## Au2In3Ag [P-4m2]
r2SCAN+SOC results
formation energy per atom: -0.23 eV per atom

## Nb₆MoW₂Pt₃ [Immm]
DFT (PBEsol) results
formation energy per atom: -0.18 eV per atom

## Lu4Se3O4 [Amm2]
HSE06 hybrid DFT results
formation energy per atom: -2.92 eV per atom

## Hf₆NiGe₂ [P6̄2m]
PET-OMat-S (machine-learned potential) results
formation energy per atom: -0.52 eV per atom

## TaTi₂Mo₉ [Immm]
DFT (PBEsol) results
formation energy per atom: -0.14 eV per atom

## Al2S2Se [Imm2]
r2SCAN meta-GGA results
formation energy per atom: -1.17 eV per atom

## Sr₂Hg₂PAs [P6̄m2]
HSE06 hybrid DFT results
formation energy per atom: -0.59 eV per atom

## ZrPt₂Ag [P4/mmm]
PET-OMat-S (machine-learned potential) results
formation energy per atom: -0.73 eV per atom

## Rb₂LaYO₄ [P2/m]
SCAN results
remark: doubtful: it includes the strain energy of another functional's geometry
formation energy per atom: -2.97 eV per atom

## BaB₂C₂ [I4/mcm]
PET-OMAD-S (machine-learned potential) results
formation energy per atom: -0.25 eV per atom

## KPt₂As₂ [I4/mmm]
r2SCAN meta-GGA results
formation energy per atom: -0.48 eV per atom

## LiNi₂Au₉ [P3̄m1]
HSE06 hybrid DFT results
formation energy per atom: -0.03 eV per atom

## NaAgBr₂ [R3̄m]
DFT (PBEsol) results
formation energy per atom: -1.02 eV per atom

## Cs2SnBrI3 [Immm]
DFT-LDA results
remark: doubtful: it includes the strain energy of another functional's geometry
formation energy per atom: -1.46 eV per atom

## LaAuZnGa₂ [I4̄m2]
r2SCAN meta-GGA results
formation energy per atom: -0.67 eV per atom

## BaSrTa4O12 [P2/m]
r2SCAN meta-GGA results
formation energy per atom: -3.27 eV per atom

## Y₃ScP₄ [Pm3̄m]
HSE06 hybrid DFT results
remark: doubtful: it includes the strain energy of another functional's geometry
formation energy per atom: -1.78 eV per atom

## chalcopyrite CuBS₂
r2SCAN+D4 results
formation energy per atom: -0.52 eV per atom

## Ag₂CdSiS₂Se₂ [Fmm2]
PBEsol+D3(BJ) results
remark: doubtful: it includes the strain energy of another functional's geometry
formation energy per atom: -0.33 eV per atom

## PbGe₉ [Cm]
HSE06 hybrid DFT results
formation energy per atom: 0.08 eV per atom

## Cu₂SnGeO₆ [Pmm2]
r2SCAN meta-GGA results
remark: not the ground state; doubtful: it includes the strain energy of another functional's geometry
formation energy per atom: -1.23 eV per atom

## NbPd₂ [I4/mmm]
DFT (PBEsol) results
formation energy per atom: -0.40 eV per atom

## BaSnO₃ [R3̄]
TM results
formation energy per atom: -2.31 eV per atom

## CsMgSb [P4/nmm]
r2SCAN meta-GGA results
formation energy per atom: -0.74 eV per atom